Simulation summary

1. a-Si3N4 terminated by F (4.3 nm⁻²) and NH (4.3 nm⁻²), O atom (bonded to N of the surface) of reacted O3 (split into O (on N) and O2 (on Si)), coverage 0.86 × 10¹⁴ cm⁻²: r2SCAN+rVV10 (remark: one small patch, and a learned potential made the glass; the surface is metastable, as it has a lower form; other products may be lower) r(O_ads–N_surf) 1.27 angstrom, height h above the top non-H atom of the adsorbate-free slab 0.4 angstrom